Computed values

According to optB88-vdW on rev-vdW-DF2 geometries, an ordered monolayer of the carboxylic acid C11H5F17O2 (R-COOH → RCOO* + ½ H2, R = 1H,1H,2H,2H-perfluorodecyl) on adsorbate-free Ni(111) surface (2.75 molecules/nm², 1 per cell) (remark: not checked against measurements; uncertain by about 0.2 μB) has a spin moment of the ferromagnetic slab after coating minus that before of 0.0 μB per molecule.